Simulation summary

## H interstitial in 2:3:1 (In:Ga:Zn) amorphous In-Ga-Zn oxide, sample-averaged
r2SCAN + transition-state theory results
remark: a learned potential made the glass; the activation energy is too high, to judge by measurements
log₁₀(D / cm² s⁻¹) in charge state +1 at 100 °C: -19.4
log₁₀(D / cm² s⁻¹) in charge state +1 at 200 °C: -15.6
log₁₀(D / cm² s⁻¹) in charge state +1 at 300 °C: -13.2
log₁₀(D / cm² s⁻¹) in charge state +1 at 400 °C: -11.5

## oxygen vacancy, low-density amorphous InGaZnO4, 4.75 g/cc, independent structural model 8 with 168 atoms
r2SCAN + transition-state theory results
remark: a learned potential made the glass; not checked against measurements; corrected for the glass's own relaxation; a lower path may be missing
log10 D_eff [cm²/s] (T = 100 °C, EF = CBM, trapping at q = 0): -23.1
log10 D_eff [cm²/s] (T = 200 °C, EF = CBM, trapping at q = 0): -18.7
log10 D_eff [cm²/s] (T = 300 °C, EF = CBM, trapping at q = 0): -15.9
log10 D_eff [cm²/s] (T = 400 °C, EF = CBM, trapping at q = 0): -13.8

## H_i in a-In-Zn-O (In:Zn = 5:1), independent structural model 5 with 174 atoms
r2SCAN + transition-state theory results
remark: a learned potential made the glass; the activation energy is too high, to judge by measurements
log₁₀(D / cm² s⁻¹) in charge state +1 at 100 °C: -18.6
log₁₀(D / cm² s⁻¹) in charge state +1 at 200 °C: -14.8
log₁₀(D / cm² s⁻¹) in charge state +1 at 300 °C: -12.3
log₁₀(D / cm² s⁻¹) in charge state +1 at 400 °C: -10.5

## oxygen vacancy in amorphous Ga–Zn–O (Ga:Zn = 1:5), independent structural model 1 with 150 atoms
HSE06 (relaxed in HSE06) + transition-state theory with r2SCAN prefactors results
remark: a learned potential made the glass; not checked against measurements; the highest saddle's energy is only estimated
log₁₀(D / cm² s⁻¹) in charge state +2 at 100 °C: -21.5
log₁₀(D / cm² s⁻¹) in charge state +2 at 200 °C: -17.3
log₁₀(D / cm² s⁻¹) in charge state +2 at 300 °C: -14.6
log₁₀(D / cm² s⁻¹) in charge state +2 at 400 °C: -12.6

## H_i in a-Ga-Zn-O (Ga:Zn = 5:1), independent structural model 4 with 174 atoms
HISS + transition-state theory with r2SCAN prefactors results
remark: a learned potential made the glass; the activation energy is too high, to judge by measurements
log10 D_eff [cm²/s] (T = 100 °C, EF = CBM, trapping at q = -1): -24.1
log10 D_eff [cm²/s] (T = 200 °C, EF = CBM, trapping at q = -1): -19.3
log10 D_eff [cm²/s] (T = 300 °C, EF = CBM, trapping at q = -1): -16.1
log10 D_eff [cm²/s] (T = 400 °C, EF = CBM, trapping at q = -1): -13.8

## H interstitial in 3:2:1 (In:Ga:Zn) amorphous In-Ga-Zn oxide, independent structural model 7 with 174 atoms
HSE06 (relaxed in HSE06) + transition-state theory with r2SCAN prefactors results
remark: a learned potential made the glass; the activation energy is too high, to judge by measurements
log₁₀(D / cm² s⁻¹) in charge state +1 at 100 °C: -19.2
log₁₀(D / cm² s⁻¹) in charge state +1 at 200 °C: -15.3
log₁₀(D / cm² s⁻¹) in charge state +1 at 300 °C: -12.7
log₁₀(D / cm² s⁻¹) in charge state +1 at 400 °C: -11.0

## H interstitial in 1:3:2 (In:Ga:Zn) amorphous In-Ga-Zn oxide, independent structural model 2 with 168 atoms
HSE06 + transition-state theory with r2SCAN prefactors results
remark: a learned potential made the glass; the activation energy is too high, to judge by measurements
log₁₀(D / cm² s⁻¹) in charge state +1 at 100 °C: -19.1
log₁₀(D / cm² s⁻¹) in charge state +1 at 200 °C: -15.2
log₁₀(D / cm² s⁻¹) in charge state +1 at 300 °C: -12.7
log₁₀(D / cm² s⁻¹) in charge state +1 at 400 °C: -10.9

## an O vacancy in amorphous In-Ga-Zn oxide (In:Ga:Zn = 1:1:2), 162-atom sample no. 4
r2SCAN + transition-state theory results
remark: a learned potential made the glass; not checked against measurements; corrected for the glass's own relaxation
log₁₀(D / cm² s⁻¹) in charge state +2 at 100 °C: -15.5
log₁₀(D / cm² s⁻¹) in charge state +2 at 200 °C: -12.5
log₁₀(D / cm² s⁻¹) in charge state +2 at 300 °C: -10.7
log₁₀(D / cm² s⁻¹) in charge state +2 at 400 °C: -9.5

## interstitial H in amorphous Ga-Zn oxide (Ga:Zn = 1:1), 162-atom sample no. 4
HISS + transition-state theory with r2SCAN prefactors results
remark: a learned potential made the glass; the activation energy is too high, to judge by measurements; the highest saddle's energy is only estimated
log₁₀(D / cm² s⁻¹) in charge state +1 at 100 °C: -22.0
log₁₀(D / cm² s⁻¹) in charge state +1 at 200 °C: -17.6
log₁₀(D / cm² s⁻¹) in charge state +1 at 300 °C: -14.7
log₁₀(D / cm² s⁻¹) in charge state +1 at 400 °C: -12.6

## H interstitial in 2:2:1 (In:Ga:Zn) amorphous In-Ga-Zn oxide, independent structural model 2 with 168 atoms
DD-PBE0 + transition-state theory with r2SCAN prefactors results
remark: a learned potential made the glass; the activation energy is too high, to judge by measurements
log₁₀(D / cm² s⁻¹) in charge state +1 at 100 °C: -20.8
log₁₀(D / cm² s⁻¹) in charge state +1 at 200 °C: -16.6
log₁₀(D / cm² s⁻¹) in charge state +1 at 300 °C: -13.9
log₁₀(D / cm² s⁻¹) in charge state +1 at 400 °C: -11.9

## interstitial H in amorphous In-Ga-Zn oxide (In:Ga:Zn = 10:1:1), 177-atom sample no. 2
HSE06 (relaxed in HSE06) + transition-state theory with r2SCAN prefactors results
remark: a learned potential made the glass; the activation energy is too high, to judge by measurements
log₁₀(D / cm² s⁻¹) in charge state +1 at 100 °C: -21.6
log₁₀(D / cm² s⁻¹) in charge state +1 at 200 °C: -16.9
log₁₀(D / cm² s⁻¹) in charge state +1 at 300 °C: -13.9
log₁₀(D / cm² s⁻¹) in charge state +1 at 400 °C: -11.8

## oxygen vacancy in amorphous Ga–Zn–O (Ga:Zn = 2:1), independent structural model 4 with 168 atoms
DD-PBE0 + transition-state theory with r2SCAN prefactors results
remark: a learned potential made the glass; not checked against measurements
log10 D_eff [cm²/s] (T = 100 °C, EF = CBM, trapping at q = 0): -45.1
log10 D_eff [cm²/s] (T = 200 °C, EF = CBM, trapping at q = 0): -35.7
log10 D_eff [cm²/s] (T = 300 °C, EF = CBM, trapping at q = 0): -29.6
log10 D_eff [cm²/s] (T = 400 °C, EF = CBM, trapping at q = 0): -25.2

## H_i in a-In-Zn-O (In:Zn = 2:1), sample-averaged
DD-PBE0 + transition-state theory with r2SCAN prefactors results
remark: a learned potential made the glass; the activation energy is too high, to judge by measurements
log₁₀(D / cm² s⁻¹) in charge state +1 at 100 °C: -18.8
log₁₀(D / cm² s⁻¹) in charge state +1 at 200 °C: -15.1
log₁₀(D / cm² s⁻¹) in charge state +1 at 300 °C: -12.7
log₁₀(D / cm² s⁻¹) in charge state +1 at 400 °C: -11.0